Crystal  Symmetry  System  Theory  Remark  Result
cubic Mg3O4Zn  #221  neutral Vac(Mg), supercell of 32 atoms  PBE  doubtful: the moment doesn't fit the electron count, so bands are partly filled on this k-mesh  total spin magnetic moment of the cell 0.962 μ_B; highest spin moment of any atom 0.060 μ_B
tetragonal WO3 (tungsten(VI) oxide)  #129  neutral H(i), (001)-oriented, in-plane biaxial strain of -0.8%, supercell size 32 atoms  LDA  -  total spin magnetic moment of the cell 0.956 μ_B
monoclinic K6O7Si2  #14  neutral H(i), supercell of 30 atoms  HSE06  doubtful  total spin magnetic moment of the cell 0.000 μ_B; highest spin moment of any atom 0.000 μ_B
Ba2TiO4  I4/mmm  neutral H interstitial, 35-atom cell  PBE  -  total spin magnetic moment of the cell 1 μ_B; highest spin moment of any atom 0.243 μ_B
3R-ZIS  -  Sb(S) (next to 3 In), dopant: Sb, 25%  r2SCAN+D4  doubtful  total spin magnetic moment of the cell 0.306 μ_B; highest spin moment of any atom 0.123 μ_B
Al2SeS  -  As substituting for S in a sheet, 1 in 8  PBEsol  -  total spin magnetic moment of the cell 1 μ_B; highest spin moment of any atom 0.197 μ_B
wurtzite magnesium telluride  -  Sb(Te), 1 in every 18 substituted  LDA  -  total spin magnetic moment of the cell 1 μ_B; highest spin moment of any atom 0.470 μ_B
HgZnSe2  P3m1  Bi substituting for Se (next to 3 Hg and 1 Zn), 1 in 16  HSE06  doubtful  total spin magnetic moment of the cell 0.015 μ_B; highest spin moment of any atom 0.005 μ_B